Simulation summary

## MoO2(311) slab [Fm-3m, #225], film 8.9 angstroms in thickness
r2SCAN+SOC results
electron affinity: 4.03 eV

## ordered PbSe0.5Te0.5(100) slab [Pmmn, #59], film 13.3 angstroms in thickness
DFT (PBEsol) results
electron affinity: 4.04 eV

## GaAl2P3(10-10) slab [P31m, #157], film 5.8 angstroms in thickness
HSEsol results
electron affinity: 4.34 eV

## LiRaFeF6(11-20) slab [P312, #149], film 10.6 angstroms in thickness
DFT (PBEsol) results
electron affinity: 5.50 eV

## LiFeO3(100) slab [Pnna, #52], film 9.5 angstroms in thickness
DFT (r2SCAN) results
remark: not the ground state
electron affinity: 6.84 eV

## VNICl3, S_Cl defect (site 3 of 3) in a sheet, S doping level: 8.33%
DFT (r2SCAN) results
remark: doubtful
electron affinity: 6.11 eV

## CaZnO2(10-10) slab [P3121, #152], film 15.7 angstroms in thickness
DFT (r2SCAN) results
electron affinity: 2.08 eV

## FrK2As(110) slab [Fm-3m, #225], film 5.9 angstroms in thickness
DFT (PBEsol) results
electron affinity: 1.97 eV

## In2VO5(001) slab [Cmcm, #63], film 15.4 angstroms in thickness
HISS results
electron affinity: 4.72 eV

## Pb3S2I2(001) slab [C2/m, #12], film 16.2 angstroms in thickness
DFT (r2SCAN) results
electron affinity: 3.75 eV

## Ag2WSe4, substitutional vanadium impurity at the tungsten site in a sheet, on 1 of 4 sublattice sites
hybrid DFT (HSE06) results
electron affinity: 5.68 eV

## CsPbTlCl6(11-20) slab [P312, #149], film 7.2 angstroms in thickness
hybrid DFT (HSE06) results
electron affinity: 4.15 eV

## ordered In0.6Al0.4As0.8Sb0.2(010) slab [Imm2, #44], film 6.4 angstroms in thickness
hybrid DFT (HSE06) results
electron affinity: 4.60 eV

## AgBiSF2(100) slab [Cmcm, #63], film 3.8 angstroms in thickness
hybrid DFT (HSE06) results
electron affinity: 2.77 eV

## BaCrS2(001) slab [P4/nmm, #129], film 9.0 angstroms in thickness
hybrid DFT (HSE06) results
remark: doubtful
electron affinity: 2.64 eV

## La2PtSe [P63/mmc], (11-20) surface, 4.1 Å film
hybrid DFT (HSE06) results
remark: doubtful: this k-mesh is coarse for a metal
electron affinity: 3.03 eV

## InGa2PSb2(010) slab [Cm, #8], film 4.2 angstroms in thickness
hybrid DFT (HSE06) results
electron affinity: 3.50 eV

## AgCl(11-20) slab [R3m, #160], film 4.2 angstroms in thickness
HSE12 results
electron affinity: 3.24 eV
experiment: AgCl (Fm-3m): electron affinity 3 eV

## Zr2N2O(010) slab [C2/m, #12], film 8.5 angstroms in thickness
DFT (PBEsol) results
electron affinity: 3.32 eV

## SnAu2F8 [P-1, #2], ultrathin sheet, 2-layer stack
r2SCAN+D3(BJ)-ATM results
electron affinity: 7.25 eV

## Ba2Se3(010) slab [P-1, #2], film 4.9 angstroms in thickness
DFT (PBEsol) results
electron affinity: 2.13 eV

## B-Ta2O5 [C2/c], (001) surface, 10.7 Å film
SG4 results
electron affinity: 5.06 eV
experiment: Ta2O5 (phase not stated): electron affinity 3.3 eV

## CdS(11-20) slab [R3m, #160], film 4.1 angstroms in thickness
r2SCAN+D3(BJ) results
electron affinity: 3.68 eV
experiment: CdS (P63mc): electron affinity 4.5 eV

## Mg2ZnO3(100) slab [Cmc21, #36], film 9.8 angstroms in thickness
TASK results
electron affinity: 0.88 eV

## SnS [Cmc21], sheet, 2 layers
DFT (r2SCAN) results
electron affinity: 3.22 eV
experiment: SnS (Pnma): electron affinity 3.65 eV (single crystal, 300 K, XPS and IPES)

## RbLiSnCl6(11-20) slab [P312, #149], film 13.0 angstroms in thickness
DFT (r2SCAN) results
electron affinity: 4.88 eV

## SrAg2S2 [P-3m1], (0001) surface, 13.8 Å film
LAK results
electron affinity: 3.23 eV

## SrCaZnP2 [Cmc21], (010) surface, 8.0 Å film
DFT (PBEsol) results
electron affinity: 1.94 eV

## Ba2RuO2Se2(010) slab [C2/m, #12], film 10.0 angstroms in thickness
HSE12s results
electron affinity: 2.69 eV

## SnSi6C(010) slab [Cm, #8], film 3.6 angstroms in thickness
DFT (PBEsol) results
electron affinity: 4.27 eV

## Al2SbBi(110) slab [I-42d, #122], film 8.8 angstroms in thickness
r2SCAN+rVV10 results
electron affinity: 3.98 eV

## TiGa2F8(010) slab [C2/m, #12], film 6.9 angstroms in thickness
HISS+SOC results
electron affinity: 3.71 eV